crystal, system, method, remark, "log10(equilibrium coverage) of the molecularly adsorbed species at 250 °C, as a fraction of sites and with reactions neglected"
"methylated a-SiO₂ representing SiOCH, with surface densities of 2.8 nm⁻² for Si-CH₃ and 1.4 nm⁻² for OH", "H2 adsorbed on a full inhibitor layer of bis(dimethylamino)dimethylsilane (bound by SiMe2(NMe2)2 + H* → SiC4H12N* + C2H7N; 0.7 per nm²), 1.45 nm² cell, gas at 10 Pa", transition-state theory on optB88-vdW//r2SCAN+rVV10, r2SCAN+rVV10 missed its lab check on layers' densities and losses; one patch of a glass that a learned potential made; the slab may have a lower form, -7.3